At the DFT (LDA) level, rock-salt SiC (Fm-3m) (remark: doubtful: it includes the strain energy of another functional's geometry) shows an energy relative to the P63mc (form 1) structure of 693.6 meV/atom.